{"formula": "α-cristobalite SiO2(101) with a single-silanol density of 4.9 nm⁻²", "case": "band of the C-N stretch of N bonded to C and Mo (mixed with the Mo-N stretch of N bonded to C and Mo; the higher in wavenumber of 2 such; one mode per cell) at the reacting site after the step O-H* + Mo(NtBu)2(NMe2)2 → O-Mo(NtBu)2(NMe2)* + HNMe2, 1.6 nm² cell", "xc": "rev-vdW-DF2", "remark": "not checked against measurements; the product may have lower forms", "surface-normal component of the infrared intensity per cell [km/mol]": 4.0}
{"formula": "NH2/NH-terminated β-Si3N4(0001) (6.0 NH2 nm⁻², 6.0 NH nm⁻²)", "case": "band of the wag of NH2 bonded to Hf and Si (the 2nd highest in wavenumber of 3 such; one mode per cell) at the reacting site after the step N-H* + HfCl4 → N-HfCl3* + HCl, 1.5 nm² cell", "xc": "PBEsol", "remark": "not checked against measurements; the product may have lower forms; rough, from few k-points", "infrared intensity per cell, sum of the two in-plane polarizations [km/mol]": 510}
{"formula": "H–Si(100)(2×1) with one Si–H bond per dimer atom", "case": "band of the antisymmetric Mo-Cl stretch of Cl bonded to Mo (mixed with the motion of the slab's own bonds; 2 modes per cell) at the reacting site after the step Si-H* + MoOCl4 → Si-MoOCl3* + HCl, 1.2 nm² cell", "xc": "r2SCAN+rVV10", "remark": "not checked against measurements; the product may have lower forms; less sure, as it couples to atoms that were held", "surface-normal component of the infrared intensity per cell [km/mol]": 2.9}
{"formula": "amorphous InGaZnO4 surface with 6.9 OH groups per nm²", "case": "band of the bend of OH bonded to Ga (2 modes per cell) at the reacting site before the step O-H* + O-SiH2(NHtBu)* → (O)2SiH2* + tBuNH2 (earlier: SiH2(NHtBu)2 binds at O-H and loses NHtBu as tBuNH2), 1.2 nm² cell", "xc": "PBEsol", "remark": "not checked against measurements; one small patch, and a learned potential made the glass", "surface-normal component of the infrared intensity per cell [km/mol]": 1.7}
{"formula": "hydroxylated (-111) face of monoclinic-phase HfO2 with singly coordinated OH at 2.3 nm⁻² and bridging OH at 2.3 nm⁻²", "case": "band of the bend of OH bonded to two Hf (the 3rd highest in wavenumber of 3 such; one mode per cell) at the reacting site before the step O-H* + HfCp2Cl2 → O-Hf(C5H5)2Cl* + HCl, 1.3 nm² cell", "xc": "PBEsol", "remark": "not checked against measurements; other bonds also changed, which the equation doesn't show; less sure, as it couples to atoms that were held", "surface-normal component of the infrared intensity per cell [km/mol]": 41}